rhombohedral PdPtSTe [R3m, no. 160], sheet, 3 monolayers by rev-vdW-DF2 → cleaving energy 0.68 J m-2
(11$\bar{2}$0)-oriented wurtzite SiGe surface [P6$_{3}$mc, no. 186], 5.8 Å film with H-terminated surfaces by DFT-LDA → E$_{vac}$ − E$_{VBM}$ 4.92 eV
(110)-oriented cubic InN surface [F$\bar{4}$3m, no. 216], 8.8 Å thick film by r2SCAN+D3(BJ) (remark: doubtful: it includes the strain energy of another functional's geometry) → surface energy 1.73 J m-2
CuAu-ordered Ga$_{2}$SbAs, Pb atom occupying a Ga lattice site, sublattice concentration 1/16 by DFT (PBE) → lattice parameter along the a axis 4.273 Å, lattice parameter c 6.039 Å, mean dopant-site bond length (CN = 4) 2.855 Å, ΔV/V (per-atom volumes) 2.747 %
Sb2AsPF [C2/m] by DFT (PBE) → volume 24.3 Å^3/atom
orthorhombic PtGa$_{4}$ [Ccce, no. 68] by DFT (PBEsol) → ΔH$_{f}$ -0.31 eV/atom
Y3TlP4 [Pm-3m], neutral Y vacancy, 32-atom cell, from the pure elements by MACE-MPA-0 (machine-learned potential) → defect formation energy 5.50 eV
(100)-oriented orthorhombic HfNiSi$_{2}$ surface [Pmn2$_{1}$, no. 31], 7.7 Å thick film by DFT (PBE) → E$_{vac}$ − E$_{F}$ 4.21 eV
tetragonal MoFePt$_{2}$ [P4/mmm, no. 123] by DFT (PBEsol) → magnetic moment 0.82 Bohr magnetons per atom
monoclinic MnFe$_{3}$Co$_{4}$P$_{4}$ [Pm, no. 6] by SevenNet-l3i5 (machine-learned potential) → volume 10.9 Å^3/atom
(100)-oriented orthorhombic CsCuO surface [Cmcm, no. 63], 11.8 Å thick film by DFT (PBEsol) → mean nearest-neighbour distance 2.195 Å, z$_{max}$ − z$_{min}$ of the slab's atomic positions 8.995 Å, minimum interatomic distance 1.831 Å
rhombohedral K$_{5}$Cl$_{3}$Br$_{2}$ [R$\bar{3}$m, no. 166], Sr atom occupying a K lattice site (site 3 of 3), 6.67% Sr doping by DFT (PBEsol) → lattice parameter along the a axis 4.540 Å, lattice parameter c 55.56 Å, mean dopant-site bond length (CN = 6) 3.004 Å, ΔV/V (per-atom volumes) 2.297 %